## the reaction Ru(tmm)(CO)3* → Ru(tmm)(CO)2* + CO* on Ru(10-15) precovered with 8.9 CO per nm², 1.69 nm² cell, tmm: trimethylenemethane
harmonic transition-state theory on optB88-vdW//rev-vdW-DF2 results
remark: the same calculation in rev-vdW-DF2 missed its lab check on clean surfaces' barriers; may be too fast, as any rise to the separated fragments isn't counted
decadic logarithm of the reactive sticking coefficient at 300 °C in the absence of blocking by the layer: 0.0

## reaction MoH2(EtCp)2* → MoH2(EtCp)* + (EtCp)* on Mo(110) precovered with 9.1 O per nm², slab cell with a surface area of 1.75 nm²
harmonic transition-state theory on r2SCAN+rVV10//rev-vdW-DF2 results
remark: the same calculation in rev-vdW-DF2 missed its lab check on clean surfaces' barriers; may be too fast, as any rise to the separated fragments isn't counted
decadic logarithm of the reactive sticking coefficient at 300 °C in the absence of blocking by the layer: 0.0